First-principles data

Within PBEsol (partly with r2SCAN force constants) + T-matrix and Boltzmann transport, a P interstitial in 4H-SiC [P6$_{3}$mc] (4H, q = +3, n$_{def}$ = 1×10²⁰ cm⁻³, T = 300 K, RTA without phonon-carrier scattering) (remark: the same calculation in r2SCAN missed its lab check on dopants that give free carriers; the defect's scattering is probably a little low; from a small supercell, whose images affect the defect strongly; the force constants are rough) is found to have an upper cutoff frequency for 50% of the cumulative phonon thermal conductivity of 3.4 THz and a phonon mean free path (MFP) at which cumulative κ reaches 50% of the total of 1100 nm.